Simulation summary

Crystal; Symmetry; Functional; Shear modulus [GPa]; Young's modulus [GPa]
In4GeSb2Te; I-42m, #121; r2SCAN+rVV10; 21; 56
Ta2Nb2C3; R-3m; r2SCAN meta-GGA; 183; 452